Formula, Case, Theory, Remark, Result
BH3* → BH2* + H* on Mo(110) precovered with 10.7 O/nm², slab area 1.12 × 10⁻¹⁴ cm² per cell, harmonic transition-state theory on optB88-vdW//rev-vdW-DF2, "the same calculation in rev-vdW-DF2 missed its lab check on clean surfaces' barriers; the layer has a lower arrangement that the search missed; the barrier may be far too high, as the path may not begin at the reactant's lowest pose; the layer rearranges into a higher form than its reference, and a lower one may exist; the barrier may be too low, as DFT didn't follow the whole path", "200 °C forward rate constant, log10(k/s⁻¹) 5.5; 300 °C forward rate constant, log10(k/s⁻¹) 6.8; 400 °C forward rate constant, log10(k/s⁻¹) 7.8"
decomposition of adsorbed Nb(cyclo[CCHCHCHCH]) to an adsorbed niobium atom and adsorbed cyclo[CCHCHCHCH] on the silicon-terminated (10-12) surface of NbSi2, -, harmonic transition-state theory on optB88-vdW//rev-vdW-DF2, the same calculation in rev-vdW-DF2 missed its lab check on barriers; the surface itself rearranges; a much lower path may exist; DFT didn't follow the whole path; the saddle is mainly another motion than the bond's breaking, "200 °C forward rate constant, log10(k/s⁻¹) -15.5; 300 °C forward rate constant, log10(k/s⁻¹) -10.5; 400 °C forward rate constant, log10(k/s⁻¹) -7.0; log10 kb (s⁻¹ per site, unit coverages) at 300 °C 2.6"
elementary step Al(CH3CH(CH2)CH3)F* → AlF* + CH3CH(CH2)CH3* over γ-TiAl(110) with Al termination, -, harmonic transition-state theory on rev-vdW-DF2, this method missed its lab check on barriers, "200 °C forward rate constant, log10(k/s⁻¹) 7.1; 300 °C forward rate constant, log10(k/s⁻¹) 8.1; 400 °C forward rate constant, log10(k/s⁻¹) 8.7; log10 kb (s⁻¹ per site, unit coverages) at 300 °C 12.2"
"CH3* → CH2* + H* on C49 TiSi2(021) (Si-terminated, a < c < b setting)", -, harmonic transition-state theory on r²SCAN+rVV10//rev-vdW-DF2, the same calculation in rev-vdW-DF2 missed its lab check on barriers, "200 °C forward rate constant, log10(k/s⁻¹) 3.5; 300 °C forward rate constant, log10(k/s⁻¹) 5.1; 400 °C forward rate constant, log10(k/s⁻¹) 6.3; log10 kb (s⁻¹ per site, unit coverages) at 300 °C 8.0"
BH3* → BH2* + H* on Ni(111), -, harmonic transition-state theory on optB88-vdW//rev-vdW-DF2, the same calculation in rev-vdW-DF2 missed its lab check on barriers, "200 °C forward rate constant, log10(k/s⁻¹) 11.3; 300 °C forward rate constant, log10(k/s⁻¹) 11.7; 400 °C forward rate constant, log10(k/s⁻¹) 12.0; log10 kb (s⁻¹ per site, unit coverages) at 300 °C 10.4; log10 of the reactive sticking coefficient at 300 °C 0.0"
surface reaction of acac ligands with adsorbed CH3OH to adsorbed Hacac and CH3O on Ir(111), "Hacac: acetylacetone (enol), acac: acetylacetonate", harmonic transition-state theory on rev-vdW-DF2, this method missed its lab check on barriers, "log10(kf/s⁻¹) at 200 °C, per site at unit coverages 9.8; log10(kf/s⁻¹) at 300 °C, per site at unit coverages 10.4; log10(kf/s⁻¹) at 400 °C, per site at unit coverages 10.8"
the reaction Ti(CH3CH(CH3)O)(NH3)* → Ti(NH3)* + CH3CH(CH3)O* on N/Ti-terminated TiN(100), -, harmonic transition-state theory on RPBE//rev-vdW-DF2, -, "200 °C forward rate constant, log10(k/s⁻¹) 1.1; 300 °C forward rate constant, log10(k/s⁻¹) 3.0; 400 °C forward rate constant, log10(k/s⁻¹) 4.3"
conversion of adsorbed CHCHCHCHCH and adsorbed oxygen into adsorbed CHCHCHCHC and adsorbed OH on Rh(111), -, harmonic transition-state theory on optB88-vdW//rev-vdW-DF2, the same calculation in rev-vdW-DF2 missed its lab check on barriers, "log10(kf/s⁻¹) at 200 °C, per site at unit coverages 0.3; log10(kf/s⁻¹) at 300 °C, per site at unit coverages 2.6; log10(kf/s⁻¹) at 400 °C, per site at unit coverages 4.2; log10 kb (s⁻¹ per site, unit coverages) at 300 °C 2.7"
CH2C(CH)CH2(a) → CH2C(C)CH2(a) + H(a) on the Al-terminated (001) face of θ-CuAl2, -, harmonic transition-state theory on RPBE//rev-vdW-DF2, the surface itself rearranges, "200 °C forward rate constant, log10(k/s⁻¹) -3.5; 300 °C forward rate constant, log10(k/s⁻¹) -0.5; 400 °C forward rate constant, log10(k/s⁻¹) 1.6; log10 kb (s⁻¹ per site, unit coverages) at 300 °C 2.2"
CH2CH* dissociation to CH2* + CH* on CoSi2(111)-Si, -, harmonic transition-state theory on r²SCAN+rVV10//rev-vdW-DF2, the same calculation in rev-vdW-DF2 missed its lab check on barriers, "200 °C forward rate constant, log10(k/s⁻¹) -4.7; 300 °C forward rate constant, log10(k/s⁻¹) -1.6; 400 °C forward rate constant, log10(k/s⁻¹) 0.6; log10 kb (s⁻¹ per site, unit coverages) at 300 °C 5.8"
the reaction B2* → 2 B* on Ru(0001), -, harmonic transition-state theory on optB88-vdW//rev-vdW-DF2, the same calculation in rev-vdW-DF2 missed its lab check on barriers, "200 °C forward rate constant, log10(k/s⁻¹) 6.2; 300 °C forward rate constant, log10(k/s⁻¹) 7.4; 400 °C forward rate constant, log10(k/s⁻¹) 8.3; log10 kb (s⁻¹ per site, unit coverages) at 300 °C 7.8"
WO(OH)(ads) → WO(ads) + OH(ads) on Si-terminated t-WSi2(112), -, harmonic transition-state theory on r²SCAN+rVV10//rev-vdW-DF2, the same calculation in rev-vdW-DF2 missed its lab check on barriers, "200 °C forward rate constant, log10(k/s⁻¹) 6.7; 300 °C forward rate constant, log10(k/s⁻¹) 7.7; 400 °C forward rate constant, log10(k/s⁻¹) 8.4; log10 kb (s⁻¹ per site, unit coverages) at 300 °C 6.0"
*CH3CH → *CH2CH + *H on Al3Ti(110) (Al-terminated), -, harmonic transition-state theory on r²SCAN+rVV10//rev-vdW-DF2, the same calculation in rev-vdW-DF2 missed its lab check on barriers, "200 °C forward rate constant, log10(k/s⁻¹) 2.2; 300 °C forward rate constant, log10(k/s⁻¹) 4.0; 400 °C forward rate constant, log10(k/s⁻¹) 5.2; log10 kb (s⁻¹ per site, unit coverages) at 300 °C 6.9"
reaction Co(iPr-amd)2* + H* → Co(iPr-amd)* + HiPr-amd* on Al/Co-terminated CoAl(110), "HiPr-amd: N,N'-diisopropylacetamidine, iPr-amd: N,N'-diisopropylacetamidinate", harmonic transition-state theory on optB88-vdW//rev-vdW-DF2, the same calculation in rev-vdW-DF2 missed its lab check on barriers; the program warned about an electronic state, "log10(kf/s⁻¹) at 200 °C, per site at unit coverages -13.4; log10(kf/s⁻¹) at 300 °C, per site at unit coverages -9.2; log10(kf/s⁻¹) at 400 °C, per site at unit coverages -6.1; log10 kb (s⁻¹ per site, unit coverages) at 300 °C -10.2"
the reaction SiC* → C* + Si* on Si-terminated NiSi2(111), -, harmonic transition-state theory on RPBE//rev-vdW-DF2, the surface itself rearranges, "200 °C forward rate constant, log10(k/s⁻¹) 2.2; 300 °C forward rate constant, log10(k/s⁻¹) 4.0; 400 °C forward rate constant, log10(k/s⁻¹) 5.3; log10 kb (s⁻¹ per site, unit coverages) at 300 °C 4.4"
the reaction Ni(cyclo[CCHCHCHCH])(CH2CHCH2)* → Ni(CH2CHCH2)* + cyclo[CCHCHCHCH]* on Ni/Si-terminated NiSi(111), -, harmonic transition-state theory on RPBE//rev-vdW-DF2, "the barrier may be far too high, as the path may not begin at the reactant's lowest pose; DFT didn't follow the whole path", "200 °C forward rate constant, log10(k/s⁻¹) 6.6; 300 °C forward rate constant, log10(k/s⁻¹) 7.5; 400 °C forward rate constant, log10(k/s⁻¹) 8.2; log10 kb (s⁻¹ per site, unit coverages) at 300 °C 3.9"
reaction chain-C6* → CCCC* + C2* on Si-terminated tetragonal MoSi2(112), chain-C6: a chain of bare carbon atoms, harmonic transition-state theory on rev-vdW-DF2, this method missed its lab check on barriers, "200 °C forward rate constant, log10(k/s⁻¹) -10.6; 300 °C forward rate constant, log10(k/s⁻¹) -6.3; 400 °C forward rate constant, log10(k/s⁻¹) -3.2; log10 kb (s⁻¹ per site, unit coverages) at 300 °C 3.7"
elementary step CCO* + * → CO* + C* on W(110), -, harmonic transition-state theory on RPBE//rev-vdW-DF2, -, "200 °C forward rate constant, log10(k/s⁻¹) 7.2; 300 °C forward rate constant, log10(k/s⁻¹) 8.3; 400 °C forward rate constant, log10(k/s⁻¹) 9.2; log10 kb (s⁻¹ per site, unit coverages) at 300 °C 5.9"
CHCHCHCHCCCHCH* decomposition to CHCHCCCHCH* + C2H2* on an Si-terminated IrSi(011) slab with axes labelled so that b < a < c, -, harmonic transition-state theory on RPBE//rev-vdW-DF2, -, "200 °C forward rate constant, log10(k/s⁻¹) -0.6; 300 °C forward rate constant, log10(k/s⁻¹) 1.8; 400 °C forward rate constant, log10(k/s⁻¹) 3.6; log10 kb (s⁻¹ per site, unit coverages) at 300 °C 0.1"
splitting of adsorbed Ta(NH)F3 into adsorbed Ta(NH)F2 and one fluorine adatom on the nitrogen-terminated (10-11) plane of epsilon-phase TaN, -, harmonic transition-state theory on optB88-vdW//rev-vdW-DF2, the same calculation in rev-vdW-DF2 missed its lab check on barriers; an earlier saddle may be higher, "200 °C forward rate constant, log10(k/s⁻¹) 9.1; 300 °C forward rate constant, log10(k/s⁻¹) 9.8; 400 °C forward rate constant, log10(k/s⁻¹) 10.4; log10 kb (s⁻¹ per site, unit coverages) at 300 °C 4.6"
elementary step Al(C2H5)2* + NiCl2* → Al(C2H5)2Cl* + NiCl* on Al/Ni-terminated NiAl(110), -, harmonic transition-state theory on optB88-vdW//rev-vdW-DF2, "the same calculation in rev-vdW-DF2 missed its lab check on barriers; the saddle is only one stage's, and another may be higher; DFT didn't follow the whole path", "log10(kf/s⁻¹) at 200 °C, per site at unit coverages 10.1; log10(kf/s⁻¹) at 300 °C, per site at unit coverages 10.3; log10(kf/s⁻¹) at 400 °C, per site at unit coverages 10.5; log10 kb (s⁻¹ per site, unit coverages) at 300 °C 10.0"
reaction MoI* + H* → Mo* + HI* on Mo/N-terminated β-Mo2N(001), -, harmonic transition-state theory on RPBE//rev-vdW-DF2, "only an estimate, as no saddle converged", "log10(kf/s⁻¹) at 200 °C, per site at unit coverages -10.3; log10(kf/s⁻¹) at 300 °C, per site at unit coverages -6.2; log10(kf/s⁻¹) at 400 °C, per site at unit coverages -3.3; log10 kb (s⁻¹ per site, unit coverages) at 300 °C 11.5"
the reaction Mo(N(CH3)2)2* → Mo(N(CH3)2)* + N(CH3)2* on Si-terminated Mo3Si(110), -, harmonic transition-state theory on rev-vdW-DF2, this method missed its lab check on barriers, "200 °C forward rate constant, log10(k/s⁻¹) 7.1; 300 °C forward rate constant, log10(k/s⁻¹) 8.4; 400 °C forward rate constant, log10(k/s⁻¹) 9.4; log10 kb (s⁻¹ per site, unit coverages) at 300 °C 11.2"
the reaction Me-amd* → CH3NC(CH3)NCH2* + H* on Al/Rh-terminated RhAl(110), "Me-amd: N,N'-dimethylacetamidinate", harmonic transition-state theory on r²SCAN+rVV10//rev-vdW-DF2, the same calculation in rev-vdW-DF2 missed its lab check on barriers, "200 °C forward rate constant, log10(k/s⁻¹) 6.8; 300 °C forward rate constant, log10(k/s⁻¹) 7.8; 400 °C forward rate constant, log10(k/s⁻¹) 8.5; log10 kb (s⁻¹ per site, unit coverages) at 300 °C 5.6"
reaction SiClN(CH3)2* → N(CH3)2* + SiCl* on Ru/Si-terminated CsCl-type RuSi(110), -, harmonic transition-state theory on optB88-vdW//rev-vdW-DF2, the same calculation in rev-vdW-DF2 missed its lab check on barriers, "200 °C forward rate constant, log10(k/s⁻¹) 2.7; 300 °C forward rate constant, log10(k/s⁻¹) 4.6; 400 °C forward rate constant, log10(k/s⁻¹) 5.9; log10 kb (s⁻¹ per site, unit coverages) at 300 °C 12.2"